| Compound | Method | Energy with respect to the hexagonal close-packed structure [meV atom⁻¹] |
|---|---|---|
| fcc Hf | PET-OMat-S (machine-learned potential) | 78.74 |
| fcc Zr | MEAM (force field) | 54.64 |